crystal; functional; remark; out-of-plane static dielectric constant of the film
orthorhombic YScO3 (001)/cubic Ag (110) junction; r2SCAN+rVV10; this method missed its lab check; 24.0
cubic CaF2 (111)/cubic CoSi2 (111) junction; r2SCAN+rVV10; this method missed its lab check; 6.92
Fm-3m MgO(100) on Fm-3m TiC(100); r2SCAN+rVV10; this method missed its lab check; 9.79
Pnma LaScO3(100) on Pm-3m NiAl(110); r2SCAN+rVV10; this method missed its lab check; 27.8
SiO2 (100) [I-42d]/cubic NiAl (110) junction; r2SCAN+rVV10; this method missed its lab check; 3.77
Pnma LaScO3(100) on monolayer WSe2; r2SCAN+rVV10; this method missed its lab check; 27.7
orthorhombic SrZrO3 (010)/tetragonal Mo2N (001) junction; r2SCAN+rVV10; "it rests on a soft mode; this method missed its lab check"; 34.5
Fd-3m ZnGa2O4(100) on I41/amd Mo2N(001); r2SCAN+rVV10; this method missed its lab check; 10.4
tetragonal LaOCl (001)/cubic RuAl (100) junction; r2SCAN+rVV10; this method missed its lab check; 10.5
orthorhombic LaYO3 (100)/cubic RuAl (110) junction; r2SCAN+rVV10; this method missed its lab check; 27.4
Pnma YF3(101) on Im-3m Fe(110); r2SCAN+rVV10; this method missed its lab check; 12.1
monoclinic Ta2O5 (100)/cubic Rh (111) junction; r2SCAN+rVV10; this method missed its lab check; 28.2